Calculated properties

monoclinic Zn3SSeTe (space group #8) / Stillinger-Weber (force field) / VRH shear modulus G: 34.39 GPa / Hill-averaged Young's modulus: 90.49 GPa
FeW3 (space group Fm-3m) / EAM (force field) / VRH shear modulus G: 125.6 GPa / Hill-averaged Young's modulus: 323.4 GPa / highest Γ-point phonon frequency of the simulation cell: 227.7 1/cm / alloy formation energy referenced to the Im-3m phases of tungsten and iron: -96.25 meV/atom / Poisson's ratio (Hill): 0.287 / vL (polycrystal): 4.984 km/s
monoclinic SnGeSi4O12 (space group #5) / rigid-ion Morse (force field) / VRH shear modulus G: 23.54 GPa / Hill-averaged Young's modulus: 55.98 GPa / highest Γ-point phonon frequency of the simulation cell: 1039 1/cm / E_mix (ref. GeSi2O6 and SnSi2O6, both C2): 6.654 meV/atom / Poisson's ratio (Hill): 0.189 / vL (polycrystal): 4.378 km/s
rhombohedral TlGaGe2Te2 (space group #160) / PET-MAD-S 1.6+D3(BJ) (machine-learned potential) / VRH shear modulus G: 17.66 GPa / Hill-averaged Young's modulus: 44.47 GPa / elastic modulus C11: 71.28 GPa / elastic modulus C12: 22.79 GPa / elastic modulus C13: 12.13 GPa / elastic modulus C33: 47.97 GPa
AsPI6 (space group R3) / r²SCAN+D3(BJ) / VRH shear modulus G: 6.13 GPa / Hill-averaged Young's modulus: 14.64 GPa / highest Γ-point phonon frequency of the simulation cell: 276.9 1/cm / E_mix (ref. PI3 and AsI3, both R-3): 4.974 meV/atom / Poisson's ratio (Hill): 0.193
Na2LiAgCl4 (space group R-3m) / PET-OMat-S (machine-learned potential) / VRH shear modulus G: 9.92 GPa / Hill-averaged Young's modulus: 26.62 GPa / elastic modulus C11: 41.03 GPa / elastic modulus C12: 21.70 GPa / elastic modulus C13: 20.50 GPa / elastic modulus C33: 46.30 GPa
orthorhombic YScIn2N4 (space group #25) / DFT-PBE / VRH shear modulus G: 89.75 GPa / Hill-averaged Young's modulus: 227.8 GPa / Poisson's ratio (Hill): 0.269 / vL (polycrystal): 6.536 km/s / transverse elastic wave velocity in the polycrystal: 3.675 km/s / θD from the mean sound velocity: 516.4 K
InGa5Al2P8 (space group I-4) / SevenNet-l3i5 (machine-learned potential) / VRH shear modulus G: 38.71 GPa / Hill-averaged Young's modulus: 98.52 GPa / highest Γ-point phonon frequency of the simulation cell: 404.1 1/cm / E_mix (ref. In3AlP4 and Ga3AlP4, both I-42m): 3.891 meV/atom / Poisson's ratio (Hill): 0.273 / empirically estimated Vickers hardness: 5.845 GPa
triclinic HfSnSi2O8 (space group #1) / MACE-MPA-0 (machine-learned potential) / VRH shear modulus G: 20.91 GPa / Hill-averaged Young's modulus: 51.86 GPa / highest Γ-point phonon frequency of the simulation cell: 1094 1/cm / E_mix (ref. SnSiO4 and HfSiO4, both C2): 3.072 meV/atom / Poisson's ratio (Hill): 0.240 / vL (polycrystal): 4.212 km/s
Y4SbAsS3 (space group P-6m2) / DFT-r2SCAN (remark: doubtful: differences from other cells or methods may come from unequal k-meshes, smearings or other settings) / VRH shear modulus G: 35.72 GPa / Hill-averaged Young's modulus: 90.99 GPa / elastic modulus C11: 116.1 GPa / elastic modulus C12: 53.89 GPa / elastic modulus C13: 34.15 GPa / elastic modulus C33: 127.0 GPa
monoclinic PdPt7Se8 (space group #6) / PET-OMat-S (machine-learned potential) / VRH shear modulus G: 32.36 GPa / Hill-averaged Young's modulus: 88.63 GPa / highest Γ-point phonon frequency of the simulation cell: 251.2 1/cm / E_mix (ref. PdSe and PtSe, both P42/m): -2.136 meV/atom
monoclinic AlIn7P3As2Sb3 (space group #6) / PET-OMAD-S (machine-learned potential) / VRH shear modulus G: 24.26 GPa / Hill-averaged Young's modulus: 63.13 GPa / highest Γ-point phonon frequency of the simulation cell: 393.2 1/cm / E_mix (ref. In8P3As2Sb3 and Al8P3As2Sb3, both Pm): 0.032 meV/atom / Poisson's ratio (Hill): 0.301 / empirically estimated Vickers hardness: 3.663 GPa